Computed values

compound & symmetry & theory & remark & elastic constant C44 [GPa] & Poisson's ratio (Hill average) & longitudinal speed of sound in a polycrystal [km/s] & transverse speed of sound in a polycrystal [km/s] & elastic Debye temperature [K] \\
\hline
PbSiSn2 & P-6m2 & SevenNet-l3i5 (machine-learned potential) & doubtful: it relaxed to a cell whose proportions differ from the given one's by over 8% & 7.66 & 0.382 & 2.919 & 1.275 & 132.7 \\